Calculated properties

a free-standing (010) film of 3 cation layers cut from monoclinic (P21/c) HfO2 (bare) was studied in HSE06 on r2SCAN+rVV10 geometries (remark: this method missed its lab check; it may have no barrier to the lower form; only metastable; the k-mesh can miss a band edge), where its IE from the bulk valence band edge (two-face mean) equals 8.90 eV.
Within PBEsol ΔSCF on r2SCAN+rVV10 geometries, a C atom (in a molecule with no bond to the surface; bonded to 3 H and C) of intact adsorbed MeCHO on α-cristobalite SiO2(101) with 4.9 single silanols per nm² (coverage 0.61 per nm²) (remark: not checked against measurements; at best metastable, as a reacted form is lower) is found to have a core-level C 1s binding-energy shift (relative to C bonded to 3 H and C in gaseous MeCHO) of -0.09 eV.
Within r2SCAN + Kubo-Greenwood on PBEsol geometries, randomly placed Al vacancies in orthorhombic ZrAl (space group Cmcm) (6.2 per 100 lattice sites, or 12% of the Al sites, atoms at rest, averaged over directions) (remark: not checked against measurements; run without spin, though such a defect may be magnetic) is found to have a residual resistivity ρ_0 of 129 micro-ohm cm and a residual resistivity per unit defect concentration of 21 μΩ cm per % of sites.
Within TASK, interstitial H near the interface of orthorhombic Hf0.5Zr0.5O2(100) on amorphous SiO2 (2.7 Å into the amorphous SiO2 from interface 2, bonded to 1 O at charge +1, bonded to 1 Si + 1 Zr at charge -1) (remark: one site in one model; its depth differs with its charge; the same calculation in HSE06 missed its lab check) is found to have a (+1/-1) charge transition level above the VBM of orthorhombic Hf0.5Zr0.5O2 of 3.97 eV.
paired Sc_Ga and O_N substituents at the 180° DW on (21-30) in wz-GaN (an IDB* with a kink every 2½ cells, whose step moves those kinks, charge +1, defect at (0.333, 0.667, 0) and (0.333, 0.667, -0.5) of the non-polar parent's cell, one defect per 87 Å² of wall) was studied in r2SCAN+rVV10, where its shortest bond length of Sc at its most favourable position at the domain wall equals 2.00 Å, its Bader charge on Sc at the lowest-energy domain-wall site equals 1.92 e, its shortest bond length of O at its most favourable position at the domain wall equals 1.97 Å, its Bader charge on O at the lowest-energy domain-wall site equals -1.37 e, its minimum Sc bond length in the lower-energy domain equals 2.03 Å and its net Bader charge of Sc in the lower-energy domain equals 1.92 e.
Co on Si sites of the (011) twin boundary in the C54 polymorph of TiSi2 (0.88 solute atoms per nm², with a the shortest axis and c the longest) was studied in PBEsol + Landauer transport (remark: the same calculation in r2SCAN missed its lab check on pure metals' clean boundaries; what a magnetic solute adds depends strongly on the functional; the functionals differ on the solute's moment; may not be converged), where its change in specific resistance relative to the clean grain boundary equals 0.344 fΩ m², its AR equals 1.13 fΩ m², its mean electron reflection probability equals 40.8 % and its ballistic Landauer conductance per unit area equals 0.3619 ×10¹⁵ S/m².
Within HSE06-D3(BJ)//r2SCAN+rVV10, the reaction N2H4(g) → NH2* + NH2* (dissociative adsorption; NH2 goes to the Ga atom and NH2 to the N atom) at two top atoms that surface each other across a trough (bare Ga and bare N) on clean GaN(10-10) surface (1.32 nm² cell) (remark: r2SCAN+rVV10 missed its lab check on barriers) is found to have an energy barrier measured from the adsorbed state of 2.80 eV, a transition-state energy relative to the separated reactants of 0.70 eV and an activation energy of the reverse reaction of 2.29 eV.
One H2 molecule in amorphous Si4O5N2 (at one cell's bottleneck, in a ring of 7 Si, 3 N and 4 O atoms, centred 2.22 Å from the nearest atom of the undisturbed glass, closest contact H to O 2.25 Å, at the transition state) was studied in r2SCAN+rVV10 (remark: a learned potential made the glass), where its total Bader charge of the molecule equals 0.00 e, its bond distance within the molecule equals 0.743 Å, its displacement of the most displaced atom of the amorphous host equals 0.17 Å and its host strain energy equals 0.07 eV.